According to rVV10, SiTe (#36) (-3% biaxial strain in the (010) plane, other dimensions held) has an energy relative to the unstrained cell of 18.30 meV/atom and a mean in-plane stress, positive in tension of -3.485 GPa.
At the GAM level, thortveitite-type In2Ge2O7 (+1% biaxial strain in the (001) plane) shows an energy relative to the unstrained cell of 1.232 meV/atom and a mean in-plane stress, positive in tension of 1.705 GPa.
According to DFT-r2SCAN, half-Heusler ScAuSn (F-43m) (-3% uniaxial strain along [001], other dimensions held) has an energy relative to the unstrained cell of 10.37 meV/atom and a uniaxial stress, positive in tension of -5.014 GPa.
At the PET-OMat-S (machine-learned potential) level, RuCoNiAl3 (#99) (-1% biaxial strain in the (001) plane) shows an energy relative to the unstrained cell of 2.202 meV/atom and a mean in-plane stress, positive in tension of -2.834 GPa.
At the r²SCAN+SOC level, B-Ta2O5 (C2/c) (-0.5% biaxial strain in the (001) plane) shows an energy relative to the unstrained cell of 0.552 meV/atom and a mean in-plane stress, positive in tension of -1.483 GPa.
According to DFT-r2SCAN, Ga3Al2AsSb4 (#160) (-1.6% uniaxial strain along [0001]) has an energy relative to the unstrained cell of 2.371 meV/atom and a uniaxial stress, positive in tension of -1.697 GPa.
According to DFT-r2SCAN, Nb2O5 (#12) (+1.6% uniaxial strain along [100], other dimensions held) has an energy relative to the unstrained cell of 2.173 meV/atom and a uniaxial stress, positive in tension of 2.478 GPa.
According to PET-OMat-S (machine-learned potential), orthorhombic perovskite SrZrO3 (#62) (+1% biaxial strain in the (001) plane) has an energy relative to the unstrained cell of 2.312 meV/atom and a mean in-plane stress, positive in tension of 2.576 GPa.